PET-OMat-S (machine-learned potential) predicts that KNa2Au3AsP in Cm (Cm order) has a transverse speed of sound in a polycrystal of 1.149 km/s and an elastic Debye temperature of 132.5 K.

r²SCAN predicts that La2Rh4FeSb3 in P-4m2 (on the lattice of La2Rh4FeAs3) has a transverse speed of sound in a polycrystal of 2.468 km/s and an elastic Debye temperature of 314.9 K.

PET-MAD-S 1.6 (machine-learned potential) gives TaNb₂W₅ in Amm2, orthorhombic a transverse speed of sound in a polycrystal of 2.268 km/s and an elastic Debye temperature of 295.4 K.

PBEsol predicts that ordered Ga₀.₂Al₀.₈Sb in I4̄m2, tetragonal has a transverse speed of sound in a polycrystal of 2.558 km/s and an elastic Debye temperature of 275.2 K.

PBEsol gives SrZn₂O₃ in Immm, orthorhombic a transverse speed of sound in a polycrystal of 3.079 km/s and an elastic Debye temperature of 444.5 K.

r²SCAN predicts that SrMnSb in P4/nmm, tetragonal (at p = 4.5 GPa) has a transverse speed of sound in a polycrystal of 2.425 km/s and an elastic Debye temperature of 273.9 K.

PET-MAD-S 1.6 (machine-learned potential) predicts that Mg₂ZnHgTe₄ in Amm2, orthorhombic has a transverse speed of sound in a polycrystal of 1.716 km/s and an elastic Debye temperature of 178.9 K.

SevenNet-0+D3(BJ) (machine-learned potential) predicts that Be₂CuScTe₄ in Aem2, orthorhombic has a transverse speed of sound in a polycrystal of 1.139 km/s and an elastic Debye temperature of 130.9 K.

PET-MAD-S 1.6 (machine-learned potential) gives YScZnIn in P4̄3m, cubic a transverse speed of sound in a polycrystal of 2.251 km/s and an elastic Debye temperature of 265.2 K.

PBEsol predicts that FeCo₂InN in P4/mmm, tetragonal has a transverse speed of sound in a polycrystal of 3.227 km/s and an elastic Debye temperature of 482.5 K.

PBEsol predicts that RbHg₂GaTe₄ in I222, orthorhombic has a transverse speed of sound in a polycrystal of 1.143 km/s and an elastic Debye temperature of 115.5 K.

PBEsol gives ordered Hf₀.₅Ti₀.₅O₂ in Pm, monoclinic a transverse speed of sound in a polycrystal of 3.492 km/s and an elastic Debye temperature of 537.4 K.